Simulation summary

* cobalt(II) selenide (P6₃/mmc), (112̄0) surface, thickness t = 5.3 Å: DFT-PBE density of states within about 0.4 eV of the Fermi energy 0.885 states/eV per atom
* NbSTe (R3m): DFT-PBE density of states within about 0.2 eV of the Fermi energy 1.040 states/eV per atom, average vF 2.105 10⁵ m/s
* InAlO3 (R3c): DFT-PBEsol a-axis length 5.150 Å, c-axis lattice parameter 13.34 Å
* Nb2W3S5Se5 (Cm), sheet, 1 layer: optB88-vdW (remark: doubtful: it includes the strain energy of another functional's geometry) formation energy -0.8 eV/atom
* dipotassium disulfide (P6̄2m), Br-for-S substitution (Br(S)) (site 2 of 2), 5.56% Br substitution: DFT-r2SCAN (remark: doubtful: the run may have ended in a false, metastable or unconverged electronic or spin state) total magnetization of the cell 0.001 Bohr magnetons, maximum atom-resolved spin moment 0.000 Bohr magnetons
* titanium diantimonide (I4/mcm), (101) surface, thickness t = 6.5 Å: DFT-r2SCAN mean nearest-neighbour distance 2.781 Å, z_max − z_min of the slab's atomic positions 5.285 Å, shortest interatomic distance 2.757 Å
* WMo₆ (C2/m): DFT-PBE shortest interatomic distance 2.735 Å
* TiTaGe₂ (Amm2), (010) surface, thickness t = 8.9 Å: DFT (LDA) surface formation energy 1.9 J/m^2
* h-tungsten trioxide (P6/mmm), (112̄0) surface, thickness t = 8.7 Å: DFT-PBEsol electron affinity 6.3 eV [experiment: WO3 (P21/c): electron affinity = 6.4 eV]
* RhPt₂ (P3̄m1), biaxially strained by +1.5% in the (0001) plane ({111} in cubic notation): vdW-DF (remark: doubtful: the average over energy may be far from the value at the Fermi level itself, and can even change the other way) density of states within about 0.4 eV of the Fermi energy 1.662 states/eV per atom
* LiSbTe₂ (R3̄m), (112̄0) surface, thickness t = 8.5 Å: DFT-PBE electron affinity 4.0 eV
* WSSe (P6̄m2), neutral antisite W on the Se sublattice (W(Se)), 24-atom supercell, referenced to the pure elements: DFT (LDA) (remark: doubtful: it includes the strain energy of another functional's geometry) defect formation enthalpy ΔHf 5.9 eV